Simulation summary

AgCd2(PO4)2 (space group P-1) | r2SCAN shifted to the HSE06 gap | refractive index at long wavelengths: 1.86 | electronic permittivity: 3.46 | refractive index at 589 nm: 2.00 | birefringence at long wavelengths: 0.260 | birefringence at 589 nm: 0.393 | onset of direct absorption at 1 per μm: 2.27 eV